Computed values

formula, method, remark, formation energy [eV]
threefold F beside Ti in HfO2 at Δμ(O) = −4.5 eV, "VASP (HSE06 single points, Freysoldt)", Fermi level 2 eV below the conduction edge, -1.43